Calculated properties

tetragonal In7P2As2Sb3 (space group No. 119) by r²SCAN (remark: without LO-TO splitting) -> ω_max(Γ) 293 cm^-1